- gaseous MoOCl2, name: dichlorooxomolybdenum: G0W0@ωB97X-D3(BJ)//ωB97X-D3(BJ) (remark: not checked against measurements) electron binding energy of occupied level 1, numbered downward from the highest with degenerate levels taken together 9.6 eV, electron binding energy of occupied level 2, numbered downward from the highest with degenerate levels taken together 10.1 eV, electron binding energy of occupied level 3, numbered downward from the highest with degenerate levels taken together 12.1 eV, electron binding energy of occupied level 4, numbered downward from the highest with degenerate levels taken together 12.4 eV, electron binding energy of occupied level 5, numbered downward from the highest with degenerate levels taken together 12.5 eV, electron binding energy of occupied level 6, numbered downward from the highest with degenerate levels taken together 12.7 eV
- gaseous Sn(Me-amd)2, name: bis(N,N'-dimethylacetamidinato)tin: G0W0@ωB97X-D3(BJ)//ωB97X-D3(BJ) electron binding energy of occupied level 1, numbered downward from the highest with degenerate levels taken together 7.3 eV
- gaseous TaMe, name: methyltantalum: G0W0@ωB97X-D3(BJ)//ωB97X-D3(BJ) (remark: not checked against measurements) electron binding energy of occupied level 1, numbered downward from the highest with degenerate levels taken together 6.5 eV, electron binding energy of occupied level 2, numbered downward from the highest with degenerate levels taken together 7.2 eV, electron binding energy of occupied level 3, numbered downward from the highest with degenerate levels taken together 7.6 eV, electron binding energy of occupied level 4, numbered downward from the highest with degenerate levels taken together 10.7 eV, electron binding energy of occupied level 5, numbered downward from the highest with degenerate levels taken together 14.1 eV, electron binding energy of occupied level 6, numbered downward from the highest with degenerate levels taken together 21.8 eV
- gaseous HfCl3, name: hafnium trichloride: G0W0@ωB97X-D3(BJ)//ωB97X-D3(BJ) (remark: not checked against measurements) electron binding energy of occupied level 1, numbered downward from the highest with degenerate levels taken together 8.0 eV, electron binding energy of occupied level 2, numbered downward from the highest with degenerate levels taken together 12.2 eV, electron binding energy of occupied level 3, numbered downward from the highest with degenerate levels taken together 12.6 eV, electron binding energy of occupied level 4, numbered downward from the highest with degenerate levels taken together 13.4 eV, electron binding energy of occupied level 5, numbered downward from the highest with degenerate levels taken together 14.1 eV, electron binding energy of occupied level 6, numbered downward from the highest with degenerate levels taken together 24.9 eV